{"formula": "Hf2NbO6", "sg": "P-3m1, trigonal", "xc": "DFT (PBE)", "DOS near EF (about ±0.2 eV) [states/eV per atom]": 0.685}